Simulation summary

RPBE ΔSCF on r2SCAN+rVV10 geometries gives a Cl atom (bonded to Ta, and to Si of the surface) of intact adsorbed TaCl5 on clean NiSi(010) (Pnma setting, b the shortest axis) (coverage 0.89 per nm²) (remark: not checked against measurements; the thin slab distorts; the surface is metastable, as it has a lower form; at best metastable, as a reacted form is lower) a ΔEB(Cl 2p3/2) + Φ(adsorbate-free surface), relative to the average over 5 Cl bonded to Ta in gaseous TaCl5 of -1.93 eV.